Computed values

| Formula | Symmetry | System | Method | Result |
|---|---|---|---|---|
| Hf4Co2NiPd intermetallic | Pmm2, No. 25 | 2:2 superlattice | r2SCAN | ΔH_f -0.44 eV atom⁻¹ |
| LiPdAu intermetallic | Imma, No. 74 | 1:1 superlattice | HSE06 | calculated E_g 0.00 eV |
| Li2SiTe3 | Imm2 | - | HSE06 | ΔH_f -0.62 eV atom⁻¹ |
| Zr6MnInBi intermetallic | P-6, No. 174 | - | PBEsol+DMFT | maximum dynamically screened moment of a d shell in the paramagnetic state 0.497 Bohr magnetons; largest equal-time local magnetic moment of any d shell 2.075 Bohr magnetons; quasiparticle mass enhancement 1/Z 1.102 |
| lithium ytterbium silver antimonide (LiYbAg2Sb2) | P-3m1, No. 164 | - | PBEsol | ΔH_f -0.52 eV atom⁻¹ |
| calcium lanthanum selenide (CaLaSe2) | P4/mmm, No. 123 | - | HSE06 | ΔH_f -2.16 eV atom⁻¹ |
| TiTaV2Ge2 | P4mm | - | HSE06 | electronic DOS in a window of about ±0.4 eV centered on the Fermi energy 0.313 states/eV per atom |
| TiSeS | P-4m2, No. 115 | 2:2 superlattice | r2SCAN | calculated E_g 0.00 eV |